First-principles data

When hydrogen interstitial defect in a-In-Zn-O, In/Zn = 1/3 is calculated with DFT-HSE06 (remark: a learned potential made the glass; not checked against measurements), the standard deviation over sites of the lowest single-hop barrier (charge +1, the proton moves to another O) is 0.24 eV.
When the surface reaction Al(CH3)3_ads → Al(CH3)2_ads + CH3_ads over Co(0001) is calculated with harmonic transition-state theory on rev-vdW-DF2 (remark: this method missed its lab check on barriers; it probably has a faster way to split; no saddle, as the path falls straight to the products; a reactant or product has no intact minimum), the log10 of the backward rate constant in s⁻¹ (300 °C, per site at unit coverages) is 9.1.
When a vacuum-separated Hf0.5Zr0.5O2 (011) slab containing 8 cation layers and constructed from the monoclinic structure (space group P21/c) (Hf and Zr in alternate planes, at -1.5% biaxial strain, bare) is calculated with r²SCAN+rVV10 (remark: not checked against measurements), the mean bond length in cation layer 7 (counted from the face with the higher vacuum level) is 2.112 Å and the mean bond length in cation layer 8 (counted from the face with the higher vacuum level) is 2.066 Å.
When a C atom (bonded to 2 H, N and C; one of 4 alike) of intact adsorbed SiH2(NEt2)2 on clean C54-TiSi2(001) (coverage 0.64 per nm²) is calculated with PBEsol ΔSCF on r²SCAN+rVV10 geometries (remark: not checked against measurements; the thin slab distorts; the surface is metastable, as it has a lower form; partly dissociated, with a bond stretched by over 18%), the core-level C 1s binding-energy shift (relative to C bonded to 2 H, N and C in gaseous SiH2(NEt2)2, after adding the adsorbate-free surface's work function) is -1.75 eV.
When B2 YRh (space group Pm-3m) (r2SCAN structure) is calculated with HSE06 + Boltzmann transport with a constant mean free path (remark: the same calculation in r2SCAN missed its lab check; the mean Hall coefficient's sign depends on the scattering that is assumed), the apparent carrier density from the size of the mean Hall coefficient at 295 K is 63.5 ×10²² cm⁻³ and the Hall mobility at 295 K per nm of mean free path is 0.0661 cm²/(V s).
We ran r²SCAN with half a core hole on an O atom (neighbours Ga at 1.83 Å (which has 4 O), Ga at 1.93 Å (5 O), Zn at 1.95 Å (4 O)) in amorphous InGaZnO4 (cooled at 270 K/ps) (defect-free, quenched sample 4, 1 eV broadening, energy scale calibrated to ZnO's measured peak) (remark: such values missed their lab check; a learned potential made the glass) and found that its onset of the O K-edge absorption (where the cross-section reaches 0.25 Mb) is 532.85 eV, its centroid of the O K-edge absorption (over 528 to 548 eV) is 538.89 eV and its peak energy of the O K-edge absorption (the only peak) is 535.5 eV.
We ran ωB97X-D3(BJ) on an intermediate of the gas-phase ligand exchange Ir(acac)(CO)2 + SiH2I2 → IrI(CO)2 + SiH2IOC(CH3)(CHC(CH3)(O)) (singlet, with both the old and the new bonds; acac: acetylacetonate) and found that its entropy at 298 K and 1 bar relative to the separated reactants is -165.7 J/(mol K) and its total Hirshfeld charge on the first reactant's atoms is 0.07 e.
We ran r²SCAN on HSE06 geometries on Ge on Si's site next to a vacancy of Si in diamond cubic Si (space group Fd-3m) (charge -1, spin 3/2, about C3v symmetry, nucleus: Si with 4 Si at 2.36 to 2.37 Å, 6.54 Å from the atom with the most spin, mean of 3 alike) (remark: the ground state is unsure) and found that its net spin on the atom (in its Voronoi cell) is 0.030 electrons.
When Hf2Be17 (space group R-3m) (r2SCAN structure) is calculated with HSE06 + Boltzmann transport with a constant mean free path (remark: the same calculation in r2SCAN missed its lab check), the apparent carrier density from the size of the mean Hall coefficient at 295 K is 2.20 ×10²² cm⁻³ and the Hall mobility at 295 K per nm of mean free path is 1.55 cm²/(V s).
When an added Li atom in a-ZrSiO4 (charge +1, Fermi level at mid-gap, mean over cells' lowest sites) is calculated with DFT-r2SCAN (remark: not checked against measurements; a learned potential made the glass), the solution energy (against bulk Li) is -3.00 eV and the solution energy (against a free Li atom) is -4.58 eV.
We ran DFT-r2SCAN on an O atom (bonded to 1 In, 1 Ga and 1 Zn; 2.65 Å from the defect) at an O vacancy holding one H (charge +1; as H on metal; the missing O was bonded to 2 In and 1 Zn; nearest metals In at 1.9 Å, Zn at 2.3 Å, In at 2.6 Å, Ga at 2.9 Å and Ga at 3.3 Å) in a-In–Ga–Zn–O with cation ratio In:Ga:Zn = 3:2:1 (remark: such values missed their lab check; a learned potential made the glass; includes a lasting rearrangement of the glass) and found that its quadrupole coupling C_Q of ¹⁷O is 4.38 MHz and its field-gradient asymmetry η is 0.63.
We ran HSE06 ΔSCF on r²SCAN+rVV10 geometries on a C atom (in CH3Cl3Mo; bonded to 3 H and Mo) of the adsorbed product of the step O-MoCl4* + AlMe3 → O-MoMeCl3* + AlMe2Cl (earlier: MoCl5 binds at O-H and loses Cl as HCl) on α-cristobalite SiO2(101) with 4.9 Q³ silanols/nm² (coverage 0.61 per nm²) (remark: its lab check passed, but had no case like this; the product may have lower forms) and found that its core-level C 1s binding energy (from the vacuum level of the adsorbate-free surface, calibrated to one measured line) is 290.20 eV.
We ran HSE06 on r²SCAN geometries on an In atom (bonded to 5 O; 3.86 Å from the defect) at interstitial H (charge -1; as a hydroxyl; nearest metals In at 2.7 Å, In at 2.7 Å, In at 2.9 Å, In at 3.1 Å and Zn at 3.1 Å) in amorphous indium zinc oxide with an atomic In:Zn ratio of 1:1 (remark: such values missed their lab check, which had only other elements; a learned potential made the glass; it may ionize in a larger cell; metals trap two of the electrons, and in HSE06 such forms are almost never as stable as charge +1; includes a lasting rearrangement of the glass) and found that its quadrupole coupling C_Q of ¹¹⁵In is 323 MHz.
When gaseous MoO2Cl2(OMe2)⁺ (doublet, in loosely held pieces, cation of: dichloro(dimethyl ether)dioxomolybdenum) is calculated with ωB97X-D3(BJ), the zero-point energy is 2.389 eV.
When an In atom (with a share of the trapped electrons; neighbours O at 2.11, 2.19, 2.21 and 2.26 Å; nearest metal In at 2.83 Å; 3.32 Å from the defect) at interstitial H (charge -1; as a hydroxyl; nearest metals Ga at 2.4 Å, Zn at 2.6 Å, Zn at 2.8 Å, In at 2.9 Å and Ga at 3.0 Å) in a-In–Ga–Zn–O with cation ratio In:Ga:Zn = 4:2:3 is calculated with HSE06 on r²SCAN geometries (remark: such values missed their lab check, which had only other elements; a learned potential made the glass; metals trap two of the electrons, and in HSE06 such forms are almost never as stable as charge +1), the quadrupole coupling C_Q of ¹¹⁵In is -337 MHz and the field-gradient asymmetry η is 0.59.
We ran one-shot HSE06 on r²SCAN+rVV10 orbitals and geometries on a vacuum-separated ZrO2 (001) slab containing 6 cation planes and constructed from the non-centrosymmetric orthorhombic structure (space group Pca2_1) (polar axis c, in-plane lattice relaxed, with areas as cut, with 1 × (OH⁻ added on the positive face and H⁺ added on the negative face) per 27 Å² cell) (remark: not checked against measurements; rough, as the bare film leaves this phase) and found that its energy change from the bare film (per pair of charges put on the faces, taking up H2O, negative if favorable) is 1.242 eV.
When the gas-phase dissociation SiMe3(CF3) → SiMe2(CF3) + CH3 is calculated with B2GP-PLYP-D3(BJ)//ωB97X-D3(BJ) (remark: not checked against measurements), the bond dissociation energy at 0 K is 3.92 eV.
When a Zn atom (bonded to 4 O; 3.53 Å from the defect) at interstitial H (charge +1; as a hydroxyl; nearest metals Zn at 2.5 Å, Zn at 2.5 Å, Zn at 2.6 Å, Zn at 2.7 Å and Zn at 2.8 Å) in amorphous indium zinc oxide with an atomic In:Zn ratio of 1:5 is calculated with DFT-r2SCAN (remark: not checked against measurements; a learned potential made the glass; includes a lasting rearrangement of the glass; without the cell's charged background, about 0.2 eV higher per unit of positive charge; with the core hole its sign may differ), the initial-state Zn 1s binding-energy shift (relative to its element's mean in the defect-free film) is 0.69 eV and the initial-state Zn 1s binding-energy shift (relative to the same atom without the defect) is 0.09 eV.
When the gas-phase ion-pair formation e⁻ + Ti(OiPr)4 → Ti(OiPr)3⁺ + OiPr⁻ + e⁻ is calculated with PBE0-D3(BJ)//ωB97X-D3(BJ) (remark: not checked against measurements), the thermochemical threshold energy at 0 K is 8.66 eV.
When (Nd, H) co-doped rutile TiO2 (1 Ti-site Nd and 1 interstitial H in 8 f.u.) (lowest arrangement found, stress-free, space group P1, the ideal rutile cell's axes a ≤ b) is calculated with DFT-PBEsol (remark: not checked against measurements; the rutile cell is partly reconstructed; the cell is polar, so this may be a frozen ferroelectric's response; undoped rutile TiO2 comes out much too soft; includes local shifts around the defects), the ionic polarization from formal charges is 24.5 μC/cm².
We ran r²SCAN+rVV10 on the reaction OH* + AcOH → OAc* + H2O (AcOH = acetic acid) on amorphous TiO2 film surface with an areal OH density of 4.1/nm² (1.46 nm² cell) (remark: one patch of a glass that a learned potential made) and found that its length of the new Ti-O bond in the product is 2.08 Å.
We ran PBEsol on rescaled r²SCAN geometries on O interstitial migration in Ni2Si (dinickel silicide) (space group Pnma) (remark: not checked against measurements) and found that its migration barrier for diffusion along [010] (without zero-point energy) is 0.98 eV and its migration barrier for diffusion along [010] (with zero-point energy from r2SCAN) is 0.98 eV.
We ran r²SCAN + T-matrix and Boltzmann transport on N substituting for As in AlAs (aluminum arsenide) (neutral, 1e20 defects/cm³) (remark: this method missed its lab check) and found that its mean phonon-defect scattering rate (0.5 THz) is 0.013 ns⁻¹, its mean phonon-defect scattering rate (1 THz) is 0.25 ns⁻¹, its mean phonon-defect scattering rate (1.5 THz) is 1.6 ns⁻¹, its mean phonon-defect scattering rate (2 THz) is 6.9 ns⁻¹, its mean phonon-defect scattering rate (3 THz) is 50 ns⁻¹ and its mean phonon-defect scattering rate (4 THz) is 110 ns⁻¹.
We ran transition-state theory on rev-vdW-DF2//r²SCAN+rVV10 on the reaction O-[C3H9Si]* + Ru(EtCp)2 → O-Ru(EtCp)* + [C3H9Si]EtCp (Ru(EtCp)2 = bis(ethylcyclopentadienyl)ruthenium) at a full inhibitor layer of (dimethylamino)trimethylsilane (bound by SiMe3(NMe2) + H* → SiC3H9* + C2H7N; 2.0 per nm²), less one molecule per cell, on β-Si3N4(0001) with 6.0 × 10¹⁴ cm⁻² OH and 6.0 × 10¹⁴ cm⁻² NH (1.50 nm² cell, gas at 10 Pa) (remark: not checked against measurements; from a constrained structure, not a true saddle; the final products' energy is unknown; the slab has a lower form; with estimated vibrations) and found that its log10 of the net rate per site in s⁻¹, ignoring competing reactions (150 °C) is -58.2, its log10 of the net rate per site in s⁻¹, ignoring competing reactions (250 °C) is -47.3 and its log10 of the net rate per site in s⁻¹, ignoring competing reactions (350 °C) is -39.9.